First-principles data

HfWO$_{5}$ (space group Pmn2$_{1}$, orthorhombic), +1% biaxial strain in the (010) plane / PBEsol / volume: 14.3 Å³ per atom
HfMoO$_{5}$ (space group I4mm, tetragonal) / r2SCAN / volume: 19.0 Å³ per atom